First-principles data

* Zr$_{2}$Hf$_{3}$Si$_{4}$ (space group P4$_{1}$2$_{1}$2): r²SCAN formation energy from the elements -0.92 eV atom⁻¹
* ErHoB$_{8}$ (space group Cmmm): r2SCAN+rVV10 formation energy from the elements -0.68 eV atom⁻¹